First-principles data

Q: What does r2SCAN give for Y2Au2In (P4/mbm)?
A: The total magnetic moment per atom is 0.00 μB/atom.

Task: estimate the r2SCAN result for SnIrSe (P21/c).
Answer: total magnetic moment per atom 0.00 μB/atom

Task: estimate the HSE06 result for Y2TeS2 (Immm).
Answer: total magnetic moment per atom 0.00 μB/atom

Task: estimate the r2SCAN result for Zr2NbC3 (P-3m1).
Answer: total magnetic moment per atom 0.00 μB/atom